{"compound": "H-terminated Si(100)-(2×1) (one H per dimer atom)", "system": "band of the antisymmetric C-H stretch of CH3 bonded to C (2 modes per cell) at the reacting site after the step Si-H* + Ru(EtCp)(dmpd) → Si-Ru(EtCp)* + Hdmpd (dmpd = 2,4-dimethylpentadienyl), simulation cell of 1.2 nm²", "method": "GGA-PBEsol", "remark": "not checked against measurements; the product may have lower forms", "infrared intensity (per cell, field normal to the surface) [km/mol]": 3.3}
{"compound": "monoclinic ZrO2", "space_group": "P21/c", "system": "Cl on O's site next to Nb on Zr's site, charge -2, on the O site with 3 Zr at 2.05 to 2.16 Å, atom: O with 3 Zr at 2.04 to 2.28 Å and 1 Nb at 2.23 Å, 2.2 Å from the defect", "method": "r2SCAN ΔSCF", "remark": "such values missed their lab check", "core-level O 1s binding-energy shift (relative to the same site in the perfect crystal) [eV]": -0.75, "core-level O 1s binding-energy shift (relative to the mean over O's sites in the perfect crystal) [eV]": -0.53, "initial-state part of the O 1s shift (relative to the same site in the perfect crystal) [eV]": -0.54, "final-state (screening) part of the O 1s shift (relative to the same site in the perfect crystal) [eV]": -0.21}
{"compound": "thermal ALD of RuAl on Al/Ru-terminated RuAl(110) from Ru(Me-amd)2(CO)2, then AlH(CH3)2", "system": "doses: 10 Pa for 2 s then 100 Pa for 10 s, with 5 s purges, Me-amd: N,N'-dimethylacetamidinate", "method": "a mean-field microkinetic model on r2SCAN+rVV10//rev-vdW-DF2 (worse than guessing on published processes)", "remark": "this model missed its lab check; the precursor already loosens a ligand as it lands; the model has no sink for the precursor's carbon, so any that stays limits growth; the slab's lower magnetic state isn't used; the cycles deposit an excess of the co-reactant's metal, with solid C favoured; the co-reactant alone keeps depositing its own metal", "net Al growth per cycle (200 °C) [atoms/nm²]": 13, "net Ru growth per cycle (200 °C) [atoms/nm²]": 0.00, "net Al growth per cycle (300 °C) [atoms/nm²]": 1600, "net Ru growth per cycle (300 °C) [atoms/nm²]": 0.00, "net Al growth per cycle (400 °C) [atoms/nm²]": 39000, "net Ru growth per cycle (400 °C) [atoms/nm²]": 0.00}
{"compound": "amorphous In-Ga-Zn oxide (In:Ga:Zn = 5:1:6)", "system": "In atom (bonded to 6 O; 3.34 Å from the defect) at two interstitial H from a split H2 (charge 0; as one H on metal and a hydroxyl; the metals nearest to either H are Zn at 1.7 Å, Zn at 1.8 Å, In at 2.7 Å, Zn at 2.7 Å and Zn at 2.7 Å)", "method": "LAK on r2SCAN geometries", "remark": "such values missed their lab check, which had only other elements; a learned potential made the glass", "quadrupole coupling C_Q of ¹¹⁵In [MHz]": 153}